Simulation summary

1. cubic mercury telluride (space group #216), Sb incorporated on the Te sublattice, on 1 of 16 sublattice sites: rev-vdW-DF2 substitution energy E_sub 0.94 eV
2. Bi3SbTe6, sheet: DFT-r2SCAN VBM depth below vacuum 5.48 eV
3. HfSnS4 (space group #74): DFT-PBEsol hole eff. mass (directional harmonic avg.) 0.327 m_0
4. Mg2Cd2HgS5 (space group #160): PET-MAD-S 1.6 (machine-learned potential) elastic stiffness constant C44 14.73 GPa
5. TiMoAlC (space group #164): PET-MAD-S 1.6 (machine-learned potential) elastic stiffness constant C44 129.4 GPa
6. 3R-silver nickelate, Ge incorporated on the Ni sublattice, 14.3% Ge substitution: DFT-PBE lattice constant a 2.975 angstrom, cell length c 18.56 angstrom, average distance from the dopant site to its 6 nearest neighbors 1.941 angstrom, per-atom volume change ΔV/V0 1.330 %
7. cadmium oxide (space group #225): DFT-HSE06 calculated bandgap 0.86 eV [lab value: optical gap = 2.1 eV (mostly optical gaps, may exceed electronic gap)]
8. Ge3Si (space group #12), (100) face, 19.5 Å layer with hydrogen surface passivation: DFT-PBEsol CBM depth below vacuum 3.85 eV
9. RuPdSi4 (space group #166), (11-20) face, film thickness 6.1 Å: DFT-r2SCAN D(E) averaged from about 0.2 eV below to about 0.2 eV above EF 0.423 states/eV per atom
10. C15 ZrZn2 (space group #227), Ta incorporated on the Zr sublattice, on 1 of 8 sublattice sites: DFT-PBEsol (remark: doubtful) D(E) averaged from about 0.4 eV below to about 0.4 eV above EF 0.909 states/eV per atom
11. Hf2S2SeTe (space group #6), atomically thin sheet, 1 ML: PET-OMat-S (machine-learned potential) (remark: doubtful: it includes the strain energy of another functional's geometry) E_f -1.33 eV/atom
12. MoSi3C4 (space group #156), neutral C vacancy (site 1 of 4), 32-atom cell, μi = μi(pure element): PET-OMAD-S (machine-learned potential) energy of formation 0.58 eV
13. Al4P2AsSb (space group #8), (010) face, film thickness 4.1 Å: HSE06@PBE calculated bandgap 2.66 eV
14. sinoite (disilicon dinitride oxide), (110) face, film thickness 18.8 Å: DFT (LDA) CBM depth below vacuum 3.26 eV
15. CrWN2 (space group #164): DFT-r2SCAN D(E) averaged from about 0.4 eV below to about 0.4 eV above EF 0.630 states/eV per atom
16. stishovite (SiO2) (space group P42/mnm), (100) surface, 8.4 Å film: DFT-PBEsol CBM depth below vacuum 3.95 eV [lab value: SiO2 (amorphous): electron affinity = 0.9 eV (300 K, approximate)]
17. GaAlS3 (space group #12), (001) face, film thickness 20.6 Å: DFT-PBEsol CBM depth below vacuum 5.21 eV
18. CaPd2Ge2 (space group #139): DFT (LDA) D(E) averaged from about 0.2 eV below to about 0.2 eV above EF 0.522 states/eV per atom
19. RuCo5 (space group C2/m): DFT-r2SCAN magnetic moment 1.64 μB per atom
20. MgZn2S3 (space group Cm): optB88-vdW atomic volume 21.4 A^3/atom
21. In4GaAs2Sb3 (space group Cm), Pb substituting for In (site 3 of 4), 1 in 12: DFT-r2SCAN calculated E_LUMO − E_HOMO 0.000 eV
22. rhombohedral Bi2Se3 (space group R-3m), sheet, 2 layers: SevenNet-l3i5+D3(BJ) (machine-learned potential) cleavage energy Ecl 0.39 J m-2
23. InB2P3 (space group #44), (100) face, film thickness 6.8 Å: DFT (LDA) VBM depth below vacuum 5.40 eV
24. Hf3W3Al2C4 (space group #156), Zr incorporated on the Hf sublattice (site 2 of 3), on 1 of 12 sublattice sites: DFT-PBEsol (remark: doubtful: the cells may differ in a second way, such as a distortion that only some of them made, so their differences needn't come from the stated change) lattice constant a 3.127 angstrom, cell length c 19.07 angstrom, average distance from the dopant site to its 3 nearest neighbors 2.270 angstrom, per-atom volume change ΔV/V0 0.250 %
25. Sr2PdO3 (space group Immm): HSE06@PBE calculated bandgap 1.90 eV
26. HfVN2 (space group #187), (11-20) face, film thickness 8.9 Å: DFT-PBE specific surface energy 1.94 J m-2
27. SrNi2Ge2 (space group #139), (100) face, film thickness 4.1 Å: vdW-DF-C09 E_vac − EF 3.43 eV
28. NiSi, (001) film, about 14 Å thick: DFT-PBEsol lattice constant a 3.355 angstrom, cell length b 5.112 angstrom, mean nearest-neighbour (NN) spacing 2.259 angstrom, thickness d from the bottommost to the topmost atom 12.32 angstrom
29. SnGeS4 (space group I41/a), sheet, 2 layers: PBE+D3(BJ) cleavage energy Ecl 0.32 J m-2
30. GaSb (space group P3m1), neutral Ga-on-Sb antisite, 36-atom cell, Ga-rich: DFT-PBEsol (remark: doubtful: it includes the strain energy of another functional's geometry) energy of formation 0.79 eV
31. SnMoS4 (space group #187), Sc incorporated on the Sn sublattice, (0001)-oriented, in-plane biaxial strain of -2%, 1 of 4 sites doped: PET-OMat-S (machine-learned potential) (remark: doubtful: it includes the strain energy of another functional's geometry) substitution energy E_sub -3.99 eV
32. dititanium carbide (space group #166): DFT-PBEsol atomic volume 12.8 A^3/atom